Calculated properties

silver rhodium selenide (AgRhSe2) [#160]
functional: r²SCAN+rVV10
magnetic moment: 0.00 μB per atom

SrSiN2 [#14]
functional: r2SCAN meta-GGA
magnetic moment: 0.00 μB per atom

Ni2(AsO4)F [#141]
functional: r²SCAN+U
magnetic moment: 0.00 μB per atom

LiNiSn intermetallic [#63]
functional: r2SCAN meta-GGA
magnetic moment: 0.00 μB per atom

calcium nickel manganese oxide (Ca2NiMnO6) [#14]
functional: GGA-PBE
magnetic moment: 0.30 μB per atom

Li2TlPS4 [I-42m]
functional: r²SCAN+rVV10
magnetic moment: 0.00 μB per atom

thallium lead telluride (Tl2Pb2Te3) [#199]
functional: r²SCAN+rVV10
magnetic moment: 0.00 μB per atom

L21 Ni2HfAl
functional: r2SCAN meta-GGA
magnetic moment: 0.00 μB per atom

Rb2AgAuCl6 [I4/mmm]
functional: HSEsol
magnetic moment: 0.00 μB per atom

K4BeSb2 [R-3m]
functional: r2SCAN meta-GGA
magnetic moment: 0.00 μB per atom

thallium lutetium indium telluride (Tl2LuInTe4) [#121]
functional: HSE06 hybrid DFT
magnetic moment: 0.00 μB per atom

cadmium indium selenide [#121]
functional: r²SCAN+rVV10
magnetic moment: 0.00 μB per atom

lead mercury iodide (PbHg2I6) [#12]
functional: r²SCAN+rVV10
magnetic moment: 0.00 μB per atom

hafnium cobalt silicide (Hf3Co2Si3) [#63]
functional: GGA-PBE
magnetic moment: 0.00 μB per atom

titanium niobium phosphide (Ti5Nb4P) [#63]
functional: r2SCAN meta-GGA
magnetic moment: 0.00 μB per atom

lithium holmium arsenide (LiHoAs2) [#129]
functional: GGA-PBE
remark: 4f moments left out
magnetic moment: 0.00 μB per atom